Simulation summary

We ran LDA (CP2K, unrelaxed, minimal basis, transmission mesh ang: 130) on the second configuration of the Σ3(111) grain boundary in copper with interstitial oxygen at site 1 (12-fold cell) and found that its GB resistance-area product (RA) is 0.2231 fΩ m². When a Σ27(115) CSL boundary in copper with its spacious host-atom site left vacant is calculated with r2SCAN (our DFT code, on a learned potential's structure), the GB resistance-area product (RA) is 0.4079 fΩ m². When a Σ19(116) grain boundary in Cu with C in hole 1 and S in hole 2 and C for its roomy atom and S for its tight atom is calculated with LDA (CP2K, on a learned potential's structure), the GB resistance-area product (RA) is 0.6971 fΩ m². We ran LDA (CP2K, unrelaxed, minimal basis) on the Ru (10-11) GB with S at both interstitial site 1 and the small-volume substitutional site and found that its GB resistance-area product (RA) is 0.5923 fΩ m². When a Σ5(210) grain boundary in Ir with P at interstitial site 1 and B at interstitial site 2 (2-fold supercell) is calculated with r2SCAN (CP2K, on a learned potential's structure), the GB resistance-area product (RA) is 0.6733 fΩ m². We ran r2SCAN (CP2K, on a learned potential's structure) on a (10-13) grain boundary in Ru, second form, with O for its roomy atom and S for its tight atom and found that its GB resistance-area product (RA) is 0.8225 fΩ m². We ran LDA (SIESTA, unrelaxed, minimal basis) on a (20-21) grain boundary in ruthenium doped interstitially with carbon at position 1 and found that its GB resistance-area product (RA) is 0.3846 fΩ m². When a Σ5(210) grain boundary in rhodium with hydrogen occupying interstice 3 and chlorine replacing the host atom at the spacious site is calculated with LDA (SIESTA, on a learned potential's structure, single-ζ), the GB resistance-area product (RA) is 0.8497 fΩ m².